[HSE06@PBE] WMoSe₂STe, 2D form: calculated E_gap = 1.99 eV
[r2SCAN meta-GGA] WPdSi in P6̄2m: calculated E_gap = 0.00 eV
[DFT-LDA] In2AlN3 in Cmc21, (100) surface, 15.3 Å film: calculated E_gap = 0.88 eV
[PBE+D3] ordered Na₁.₇₅Li₀.₂₅Se in P4̄3m: calculated E_gap = 2.10 eV